First-principles data

| crystal | space group | system | theory | result |
|---|---|---|---|---|
| La2Ni3Ge | P-6m2 | (11-20)-oriented surface, film thickness 6.1 Å | DFT-r2SCAN | surface energy per unit area 1.40 J/m2 |
| Na3LaCl6 | R-3 | - | optB86b-vdW | computed smallest valence-to-conduction band gap at the same k-point 4.532 eV |